| compound | space group | system | functional | remark | result | expt. |
|---|---|---|---|---|---|---|
| wurtzite AlN (10-10) | - | film thickness 13.5 Å | PW91 | - | electron affinity 2.93 eV | AlN (P63mc): electron affinity 1.9 eV |
| Cs$_2$KTeH | P4/mmm | - | PET-OMat-S (machine-learned potential) | - | frequency of the highest optical mode at Γ in the computed cell 690.7 cm-1 | - |
| Cr$_3$Si | Pm-3n | neutral missing Si atom, in the silicon-rich limit, using a cell of 32 atoms | LDA | doubtful: it includes the strain energy of another functional's geometry | ΔE$_f$ 4.37 eV | - |
| ordered Mg$_{0.5}$Cd$_{0.5}$S (11-20) | P3m1 | film thickness 6.1 Å | r2SCAN+rVV10 | - | calculated E$_g$^dir 3.024 eV | - |